Computed values

Crystal & Space group & Case & Functional & Remark & Result & measured \\
\hline
As$_{4}$MoNb & P2/m, monoclinic & applied [010]–[001] shear of +0.75% & HSE12s & - & calculated VBM–CBM gap 0.00 eV & - \\
orthorhombic BaSi$_{2}$ & Pnma, orthorhombic & (100) in-plane biaxial strain of +1.2% & r²SCANh & - & calculated VBM–CBM gap 1.47 eV & unstrained BaSi2 (orthorhombic BaSi2 type, Pnma): band gap 1.3 eV (300 K, indirect) \\
Cs$_{4}$MoS$_{4}$ & P$\bar{4}$3m, cubic & - & GGA-PBEsol & - & formation enthalpy -0.90 eV per atom & - \\
MnCo2PtNi4 & P4/mmm & - & PBEsol+DMFT & - & calculated VBM–CBM gap 0.00 eV & - \\
CoTa & Pm$\bar{3}$m, cubic & - & EAM (force field) & not the ground state & atomic volume 14.1 Å³/atom & - \\
BaGe$_{4}$O$_{9}$ & P321, trigonal & (11$\bar{2}$0) in-plane biaxial strain of -0.8% & GGA-PBEsol & - & strain-induced change in total energy 0.846 meV/atom; half-trace of the in-plane stress tensor (compression negative) -1.271 GPa & - \\
Ni6TeSe7 & Cm & - & r²SCAN+rVV10 & - & DOS within ~0.4 eV of E$_{F}$ 0.448 states/eV per atom & - \\
Al2SSeTe & Cm & - & HSE06 hybrid DFT & - & ⟨d⟩ from the Al site to its 4 NNs 2.440 angstrom & - \\